| formula | symmetry | functional | shear modulus [GPa] | Young's modulus [GPa] |
|---|---|---|---|---|
| Rb2BaO2 | P-3m1, No. 164 | r²SCAN+rVV10 | 13 | 34 |
| Nb6Si5 | Ibam | r2SCAN | 116 | 290 |
| Li2Au6Ga | P42/mnm | r2SCAN | 30 | 82 |
| AlSiCN | Pmc2_1, No. 26 | r2SCAN | 151 | 366 |
| skutterudite IrP3 | - | r2SCAN | 128 | 311 |
| SiNCl | Pca2_1, No. 29 | r2SCAN | 24 | 56 |
| Ba3Fe2TeO9 | P63mc | r²SCAN+U | 58 | 151 |
| La2Cu7Ga3 | P2/m, No. 10 | r2SCAN | 46 | 121 |
| Mn2Ni5Ge | P4/mmm | r2SCAN | 71 | 187 |
| WMo2MnB4 | Imm2 | r2SCAN | 206 | 502 |
| CuMnBr4 | I-4, No. 82 | r2SCAN | 5 | 12 |
| BaBS3 | P1, No. 1 | r2SCAN | 12 | 32 |